transition-state theory on HSE06-D3(BJ)//r²SCAN+rVV10 run on amorphous HfO₂ film surface with an areal OH density of 6.7/nm², reaction O-H* + AlMe3 → O-AlMe2* + CH4 (AlMe3 = trimethylaluminium), 1.19 nm² supercell, gas pressure 10 Pa (remark: r2SCAN+rVV10 missed its lab check on sticking probabilities; one patch of a glass that a learned potential made) finished: log₁₀ of the net reaction rate per surface site (s⁻¹) at 150 °C, side reactions ignored = 4.5, log₁₀ of the net reaction rate per surface site (s⁻¹) at 250 °C, side reactions ignored = 4.4, log₁₀ of the net reaction rate per surface site (s⁻¹) at 350 °C, side reactions ignored = 4.4, log₁₀ of the net reaction rate per surface site (s⁻¹) at 450 °C, side reactions ignored = 4.4
transition-state theory on ωB97M-V//r²SCAN+rVV10 run on amorphous Ta2O5 with 4.7 OH per nm², bis(acetylacetonato)dioxomolybdenum adsorbed, 1.27 nm² cell, gas at 10 Pa (remark: not checked against measurements; one patch of a glass that a learned potential made; the slab has a lower form) finished: lg θeq for molecular adsorption at 250 °C, with no reactions considered = -0.3
r²SCAN+rVV10 run on bare Cu(111), pentanenitrile adsorbed, 0.88 nm² cell finished: minimum interatomic distance between N of the adsorbed molecule and Cu of the substrate surface = 1.96 Å, net Bader charge of the adsorbed molecule = -0.06 e
B2GP-PLYP-D3(BJ)//ωB97X-D3(BJ) run on gas-phase dissociative ionization e⁻ + CoCp(C2H4)2 → CoCp(C2H4)⁺ + C2H4 + 2 e⁻ (remark: not checked against measurements; the double hybrid and the other functionals disagree) finished: thermodynamic energy threshold E_thr at 0 K = 8.77 eV
a collision-limit estimate on ωB97M-V//PBE0-D3(BJ) run on gas-phase reaction BiMe2(NHtBu) → BiMe2 + NHtBu (remark: not checked against measurements) finished: upper bound on log10(k∞/s⁻¹) at 200 °C = -3.5, upper bound on log10(k∞/s⁻¹) at 300 °C = 0.6, upper bound on log10(k∞/s⁻¹) at 400 °C = 3.4
HSE06 ΔSCF on r²SCAN+rVV10 geometries run on Si₀.₅Ge₀.₅(100)(2×1) surface with one hydrogen atom bonded to each end of every dimer, C atom (in C5H11O2; bonded to H, 2 O and C) of reacted tBuCOOH (turned into C5H11O2 (with H from the slab, on Si)), surface coverage 0.82 nm⁻² (remark: one random arrangement of the alloy; other products may be lower) finished: C 1s core-level binding energy (CLBE, from the surface's pre-adsorption vacuum level, aligned to one measured peak) = 292.40 eV
ωB97M-V//ωB97X-D3(BJ) run on gas-phase dissociative ionization e⁻ + MoCp2(OH)2 → MoCp2(OH)⁺ + OH + 2 e⁻ (remark: not checked against measurements) finished: thermodynamic energy threshold E_thr at 0 K = 8.49 eV
transition-state theory on r²SCAN+rVV10 run on non-crystalline Si₃N₄ with 4.3 surface NH₂ and 4.3 surface NH per square nanometer, reaction [C5H9O2]* + MoO2Cl2 → Cl* + [C5H9O2]MoO2Cl at a full inhibitor layer of pivalic acid (bound by tBuCOOH + NH2* → C5H9O2* + NH3; 3.4 per nm²), less one molecule per cell,, 1.16 nm² supercell, gas pressure 10 Pa (remark: not checked against measurements; from a constrained structure, not a true saddle; its edge-sharing tetrahedra may be unusually reactive; one patch of a glass that a learned potential made; the slab has a lower form; with estimated vibrations) finished: log₁₀ of the net reaction rate per surface site (s⁻¹) at 250 °C, side reactions ignored = -6.1, log₁₀ of the net reaction rate per surface site (s⁻¹) at 400 °C, side reactions ignored = -5.2, log₁₀ of the net reaction rate per surface site (s⁻¹) at 550 °C, side reactions ignored = -4.5
HSE06 run on InGaZnO₄ [P2/m], complex of an interstitial F atom and an Al substitutional on Ga, Ga and Zn ordered in rows, charge 0, spin 1/2, about C1 symmetry, nucleus: Ga with 5 O at 1.87 to 2.14 Å, 3.44 Å from the atom with the most spin (remark: the isotropic part lacks core polarization) finished: isotropic hyperfine parameter a(⁶⁹Ga) = -33.0 MHz, dipolar hyperfine coupling T(⁶⁹Ga) (A∥ = A_iso + 2T) = 0.86 MHz
LAK + Landauer transport run on Ti substituting for Al at the Σ3 (112)[1-10] symmetric tilt grain boundary in CsCl-type RuAl, 2.29 solute atoms per nm² (remark: the same calculation in r2SCAN missed its lab check on pure metals' clean boundaries; may not be converged) finished: change in specific resistance relative to the clean grain boundary = 0.013 fΩ m², ASR (area-specific resistance) = 0.710 fΩ m², R̄ = 49.2 %, Landauer conductance per unit area = 0.6933 ×10¹⁵ S/m²
CCSD(T)//ωB97X-D3(BJ) run on dissociative electron attachment to gas-phase POCl₂ yielding Cl⁻ and POCl (remark: not checked against measurements) finished: thermodynamic energy threshold E_thr at 0 K = -1.99 eV
transition-state theory on rev-vdW-DF2//r²SCAN+rVV10 (no better than guessing on published processes) run on pristine Ru(0001) against a methylated amorphous SiO₂ model of SiOCH bearing 2.8 Si-CH₃ and 1.4 OH groups per nm², initial uptake of (ethylcyclopentadienyl)(pyrrolyl)ruthenium after the inhibitor aniline (100 Pa; a layer with a one-molecule gap in each cell wherever it stays), P_prec = 10 Pa (remark: this method missed its lab check on sticking probabilities; first steps on ideal surfaces, not a film's selectivity; one patch of a glass that a learned potential made; the slab may have a lower form; this approach missed its lab check on selectivity; uptake on Ru(0001) may be too high; uptake on SiOCH is rough) finished: log10 of the relative uptake rate on Ru(0001) versus SiOCH at 150 °C = 12.8, log10 of the relative uptake rate on Ru(0001) versus SiOCH at 250 °C = 10.5, log10 of the relative uptake rate on Ru(0001) versus SiOCH at 350 °C = 9.0